DFT results

compound  case  theory  remark  result
amorphous Si3N4, surface groups: 4.3 NH2/nm² + 4.3 NH/nm²  reaction Ru(chd)(CO)3 → RuC9H8O3(NH2)* (in which the surface's Si-N bond parts, with what it took from the surface in brackets; Ru(chd)(CO)3 = tricarbonyl(1,3-cyclohexadiene)ruthenium) at a full inhibitor layer of butanal (bound by butanal → C4H8O*; 0.9 per nm²), 1.16 nm² cell, gas at 10 Pa  transition-state theory on optB88-vdW//r²SCAN+rVV10  not checked against measurements; its edge-sharing tetrahedra may be unusually reactive; one patch of a glass that a learned potential made; the product can fall back, so it assumes a further step that takes 1 s; the slab has a lower form; with estimated vibrations  lg(r_net / s⁻¹) per site, competing pathways excluded, T = 150 °C -16.1; lg(r_net / s⁻¹) per site, competing pathways excluded, T = 250 °C -16.1; lg(r_net / s⁻¹) per site, competing pathways excluded, T = 350 °C -16.1
pristine Mo(110)  reaction ZnEt2 → C4H9Zn* + H* (by C-H scission; ZnEt2 = diethylzinc), 1.12 nm² cell, gas at 10 Pa  transition-state theory on optB88-vdW//r²SCAN+rVV10  r2SCAN+rVV10 missed its lab check on sticking probabilities; other bonds change too; with estimated vibrations  lg(r_net / s⁻¹) per site, competing pathways excluded, T = 150 °C 4.4; lg(r_net / s⁻¹) per site, competing pathways excluded, T = 250 °C 4.3; lg(r_net / s⁻¹) per site, competing pathways excluded, T = 350 °C 4.3; lg(r_net / s⁻¹) per site, competing pathways excluded, T = 450 °C 4.2
bare TiN(100) slab  reaction HfCl4 → HfCl3* + Cl* at a full inhibitor layer of ethanol (bound by EtOH → C2H5O* + ½ H2; 6.7 per nm²), 1.78 nm² cell, gas at 10 Pa  transition-state theory on optB88-vdW//r²SCAN+rVV10  not checked against measurements; from a constrained structure, not a true saddle; the top may be a constrained point on the way into the layer; with estimated vibrations  lg(r_net / s⁻¹) per site, competing pathways excluded, T = 150 °C -12.2; lg(r_net / s⁻¹) per site, competing pathways excluded, T = 250 °C -9.9; lg(r_net / s⁻¹) per site, competing pathways excluded, T = 350 °C -9.3
a-HfO2 (6.7 OH/nm²)  reaction [C2H5O]* + Ru(EtCp)2 → EtCp* + [C2H5O]Ru(EtCp) (Ru(EtCp)2 = bis(ethylcyclopentadienyl)ruthenium) at a full inhibitor layer of ethanol (bound by EtOH + OH* → C2H5O* + H2O; 5.9 per nm²), less one molecule per cell,, 1.19 nm² cell, gas at 10 Pa  transition-state theory on ωB97M-V//r²SCAN+rVV10  not checked against measurements; from a constrained structure, not a true saddle; one patch of a glass that a learned potential made; the final products' energy is unknown; with estimated vibrations  lg(r_net / s⁻¹) per site, competing pathways excluded, T = 150 °C -59.5; lg(r_net / s⁻¹) per site, competing pathways excluded, T = 250 °C -48.5; lg(r_net / s⁻¹) per site, competing pathways excluded, T = 350 °C -41.0
pristine W(110)  reaction HfCl4 → HfCl3* + Cl* at a full inhibitor layer of butyltrihydroxysilane (bound by Si(nBu)(OH)3 → SiC4H11O3* + ½ H2; 5.4 per nm²), less one molecule per cell,, 1.48 nm² cell, gas at 10 Pa  transition-state theory on optB88-vdW//r²SCAN+rVV10  not checked against measurements; from a constrained structure, not a true saddle; the final products' energy is unknown; the inhibitors move aside, over an unknown barrier; the reference layer relaxed to a lower form; the top may be a constrained point on the way into the layer; with estimated vibrations  lg(r_net / s⁻¹) per site, competing pathways excluded, T = 150 °C -25.0; lg(r_net / s⁻¹) per site, competing pathways excluded, T = 250 °C -20.4; lg(r_net / s⁻¹) per site, competing pathways excluded, T = 350 °C -17.3
pristine Co(0001)  reaction hexyne → C6H9* + H* (by C-H scission; hexyne = 3-hexyne), 0.84 nm² cell, gas at 10 Pa  transition-state theory on optB88-vdW//r²SCAN+rVV10  r2SCAN+rVV10 missed its lab check on sticking probabilities; assumes that the H is carried off  lg(r_net / s⁻¹) per site, competing pathways excluded, T = 150 °C 4.5; lg(r_net / s⁻¹) per site, competing pathways excluded, T = 250 °C 4.4; lg(r_net / s⁻¹) per site, competing pathways excluded, T = 350 °C 4.4; lg(r_net / s⁻¹) per site, competing pathways excluded, T = 450 °C 4.3
a-Al2O3 (7.2 OH/nm²)  reaction RuCp2 → Ru(C5H5)* + C5H5* (RuCp2 = bis(cyclopentadienyl)ruthenium), 1.11 nm² cell, gas at 10 Pa  transition-state theory on ωB97M-V//r²SCAN+rVV10  r2SCAN+rVV10 missed its lab check on sticking probabilities; a higher saddle may lie on the way; one patch of a glass that a learned potential made; the product can fall back, so it assumes a further step that takes 1 s; the saddle covers only part of the step; the saddle may be that of another motion; the slab has a lower form; with estimated vibrations  lg(r_net / s⁻¹) per site, competing pathways excluded, T = 150 °C -38.4; lg(r_net / s⁻¹) per site, competing pathways excluded, T = 250 °C -33.6; lg(r_net / s⁻¹) per site, competing pathways excluded, T = 350 °C -30.4; lg(r_net / s⁻¹) per site, competing pathways excluded, T = 450 °C -28.1
pristine Ru(0001)  reaction triazole → C2H2N3* + H* (by C-H scission; triazole = 1,2,4-triazole), 1.01 nm² cell, gas at 10 Pa  transition-state theory on r²SCAN+rVV10  this method missed its lab check on sticking probabilities; assumes that the H is carried off  lg(r_net / s⁻¹) per site, competing pathways excluded, T = 150 °C 4.5; lg(r_net / s⁻¹) per site, competing pathways excluded, T = 250 °C 4.4; lg(r_net / s⁻¹) per site, competing pathways excluded, T = 350 °C 4.4; lg(r_net / s⁻¹) per site, competing pathways excluded, T = 450 °C 4.4
hydroxylated m-ZrO2(-111) surface (4.5 bridging OH/nm²)  reaction Ru(tmm)(CO)3 → Ru(tmm)(CO)2* + CO (Ru(tmm)(CO)3 = tricarbonyl(trimethylenemethane)ruthenium) at a full inhibitor layer of bis(dimethylamino)dimethylsilane (bound by SiMe2(NMe2)2 + H* → SiC4H12N* + C2H7N; 2.3 per nm²), less one molecule per cell,, 1.33 nm² cell, gas at 10 Pa  transition-state theory on ωB97M-V//r²SCAN+rVV10  not checked against measurements; an unconfirmed saddle; with estimated vibrations  lg(r_net / s⁻¹) per site, competing pathways excluded, T = 150 °C -6.2; lg(r_net / s⁻¹) per site, competing pathways excluded, T = 250 °C -5.0; lg(r_net / s⁻¹) per site, competing pathways excluded, T = 350 °C -4.2
a-SiO2 (4.1 OH/nm²)  reaction O-H* + AlMe2(OiPr) → O-AlMe(OiPr)* + CH4 (AlMe2(OiPr) = isopropoxodimethylaluminium) at a full inhibitor layer of bis(dimethylamino)dimethylsilane (bound by SiMe2(NMe2)2 + H* → SiC4H12N* + C2H7N; 2.1 per nm²), 1.45 nm² cell, gas at 10 Pa  transition-state theory on r²SCAN+rVV10  not checked against measurements; one patch of a glass that a learned potential made; the slab has a lower form; with estimated vibrations  lg(r_net / s⁻¹) per site, competing pathways excluded, T = 150 °C -1.8; lg(r_net / s⁻¹) per site, competing pathways excluded, T = 250 °C -1.8; lg(r_net / s⁻¹) per site, competing pathways excluded, T = 350 °C -1.9
bare Cu(111)  reaction [C2H3O2]* + Ta(NMe2)5 → NMe2* + [C2H3O2]Ta(NMe2)4* (Ta(NMe2)5 = pentakis(dimethylamido)tantalum) at a full inhibitor layer of acetic acid (bound by AcOH → C2H3O2* + ½ H2; 6.7 per nm²), less one molecule per cell,, 1.48 nm² cell, gas at 10 Pa  transition-state theory on optB88-vdW//r²SCAN+rVV10  not checked against measurements; a product has no bond to the surface, and might desorb; a surface atom is drawn up, over an unknown barrier; from a constrained structure, not a true saddle; the constraint may raise the top; the product can fall back, so it assumes a further step that takes 1 s; with estimated vibrations  lg(r_net / s⁻¹) per site, competing pathways excluded, T = 150 °C -7.5; lg(r_net / s⁻¹) per site, competing pathways excluded, T = 250 °C -6.4; lg(r_net / s⁻¹) per site, competing pathways excluded, T = 350 °C -6.2
amorphous TiO2 with 4.1 OH per nm²  reaction O-H* + Hf(NMe2)4 → O-Hf(NMe2)3* + HNMe2 (Hf(NMe2)4 = tetrakis(dimethylamido)hafnium) at a full inhibitor layer of 3-hexyne (bound by hexyne + H* → C6H11*; 2.7 per nm²), 1.46 nm² cell, gas at 10 Pa  transition-state theory on rev-vdW-DF2//r²SCAN+rVV10  not checked against measurements; an unconfirmed saddle; one patch of a glass that a learned potential made; with estimated vibrations  lg(r_net / s⁻¹) per site, competing pathways excluded, T = 150 °C -13.8; lg(r_net / s⁻¹) per site, competing pathways excluded, T = 250 °C -12.4; lg(r_net / s⁻¹) per site, competing pathways excluded, T = 350 °C -11.5
Si(100)-(2×1), with one H on each dimer atom  reaction Si-H* + TiBr4 → Si-Br* + TiHBr3, 1.18 nm² cell, gas at 10 Pa  transition-state theory on optB88-vdW//r²SCAN+rVV10  r2SCAN+rVV10 missed its lab check on sticking probabilities  lg(r_net / s⁻¹) per site, competing pathways excluded, T = 150 °C -7.8; lg(r_net / s⁻¹) per site, competing pathways excluded, T = 250 °C -6.5; lg(r_net / s⁻¹) per site, competing pathways excluded, T = 350 °C -5.5; lg(r_net / s⁻¹) per site, competing pathways excluded, T = 450 °C -4.8
a-Ta2O5 (4.7 OH/nm²)  reaction [C2H3O2]H* + Hf(NMe2)4 → [C2H3O2]Hf(NMe2)3* + HNMe2 (Hf(NMe2)4 = tetrakis(dimethylamido)hafnium) at a full inhibitor layer of acetic acid (bound by AcOH + OH* → C2H3O2* + H2O; 3.9 per nm²), less one molecule per cell,, 1.27 nm² cell, gas at 10 Pa  transition-state theory on rev-vdW-DF2//r²SCAN+rVV10  not checked against measurements; one patch of a glass that a learned potential made; the slab has a lower form; with estimated vibrations  lg(r_net / s⁻¹) per site, competing pathways excluded, T = 150 °C 1.9; lg(r_net / s⁻¹) per site, competing pathways excluded, T = 250 °C 0.3; lg(r_net / s⁻¹) per site, competing pathways excluded, T = 350 °C -0.9
amorphous MoO3 slab with a surface OH density of 4.1 per nm², modeling the native oxide on molybdenum  reaction OH* + EtOH → OEt* + H2O (EtOH = ethanol), 1.46 nm² cell, gas at 10 Pa  transition-state theory on HSE06-D3(BJ)//r²SCAN+rVV10  r2SCAN+rVV10 missed its lab check on sticking probabilities; one patch of a glass that a learned potential made  lg(r_net / s⁻¹) per site, competing pathways excluded, T = 150 °C 1.3; lg(r_net / s⁻¹) per site, competing pathways excluded, T = 250 °C 1.0; lg(r_net / s⁻¹) per site, competing pathways excluded, T = 350 °C 0.8; lg(r_net / s⁻¹) per site, competing pathways excluded, T = 450 °C 0.7